H₃O₄N (R3) by r²SCAN+D3 → formation energy per atom -0.7 eV atom⁻¹
CsSb₂ClF₆ (Cm) by r²SCAN+rVV10 → net spin moment 0.0 μB/atom
Pt₃Ni₃Zr₂ (P6̄m2) by phonons alone in r²SCAN, at 300 K → electron λ_mfp (300 K, r2SCAN) 35.8 nm
Pb₂PoTe (R3̄m) by r²SCAN+rVV10 → minimum optical vibrational frequency 27 cm⁻¹, ω_max(Γ) with LO–TO splitting 111 cm⁻¹
YB₃O₆ (P1) by r²SCAN, of the electrons alone, at long wavelengths → refraction index 1.657, Δn 0.114
ScGeSi (Cmcm) by r²SCAN → solar absorptance of a flat surface 37 %, negative of the ratio of the real to the imaginary part of the permittivity at 633 nm 0.18, R at 633 nm 57 %, T_vis (daylight, 10 nm thick film) 24 %, reflectance difference between polarizations at 633 nm 9 points, mean interband contribution to Im ε between 800 and 2500 nm 36.0
B₂O₃ (Fdd2) by r²SCAN → static relative permittivity 4; vs experimental value: B2O3 (amorphous): static permittivity = 3.2 (trace sodium oxide impurity)
Na5As2H (I41md) by r²SCAN with independent particles and r²SCAN's gap, at long wavelengths → static birefringence Δn (IPA) 0.216, static refractive index in the independent-particle approximation 2.56